Computed values

According to DFT-PBEsol, chalcopyrite zinc tin diphosphide has a calculated largest gap near EF of 0.813 eV and a calculated HOMO-LUMO energy gap ΔEHL of 0.813 eV. Measurements on ZnSnP2 (I-42d) find a band gap of 1.66 eV (298 K, direct).